adsorbed BCl3 on clean GaAs(110) (not dissociated, surface concentration 0.74E14 cm-2) was studied in r2SCAN+rVV10 (remark: this method missed its lab check), where its adsorption energy (negative if bound) equals -1.08 eV.
SiFI3 adsorbed on the (110) facet of Mo3Si with Si as the terminating layer was studied in RPBE//rev-vdW-DF2 (remark: the same calculation in rev-vdW-DF2 missed its lab check; some starts fell apart, so it may be short-lived), where its adsorption energy (negative if bound) equals -0.79 eV and its formation energy (against HF(g), SiH4(g), HI(g) and H2(g)) equals -3.60 eV.